La4SeS3Cl4 (Pm) | r²SCAN | atomic volume: 24.4 Å3/atom
Sn7Ge6PbSi2 (Pm) | GFN1-xTB (tight binding) | atomic volume: 28.6 Å3/atom